Compound & Space group & Case & Method & Mean distance to the nearest neighbour [Å] & Distance between the film's outermost nuclei [Å] & Shortest distance between two atoms [Å] \\
\hline
Mg2CdZnSe4 & P3m1 & (11-20) surface, 8.3 Å film & DFT-HSE06 & 2.492 & 6.886 & 2.392 \\